{"compound": "Y2N", "space_group": "P63mc", "method": "WC", "remark": "doubtful: it includes the strain energy of another functional's geometry", "ΔH_f [eV/atom]": -1.34}